crystal & symmetry & functional & result \\
\hline
ZnIn$_{2}$SeS$_{3}$ & P1 & r²SCAN+rVV10 & hydrostatic pressure coefficient of the energy gap 24.2 meV/GPa; calculated band gap volume deformation potential -0.99 eV; calculated direct band gap deformation potential ∂E$_{g}$,dir/∂ln V -0.99 eV; K 40.8 GPa \\
Ba4MgZn & P4/mmm & r2SCAN & atomic volume 47.1 Å3/atom \\
ZrNiRhIr & Pmmm & r2SCAN & ε″ (interband, 0.5 eV) 33; ε″ (interband, 0.75 eV) 41; ε″ (interband, 1 eV) 40; ε″ (interband, 1.25 eV) 34; ε″ (interband, 1.5 eV) 24; ε″ (interband, 2 eV) 22 \\
La2Pt9Ga & Cmmm & r2SCAN & formation energy from the elements -0.91 eV/atom \\